## NbAu₄ (I4/m, no. 87), -2.4% uniaxial strain along [001], other dimensions held
DFT-r2SCAN results
softest optical mode frequency at q = 0 (negative if unstable): 81.70 cm-1

## BaCa4Cd (P4/mmm), +1.5% biaxial strain in the (001) plane
DFT-PBEsol results
softest optical mode frequency at q = 0 (negative if unstable): 39.82 cm-1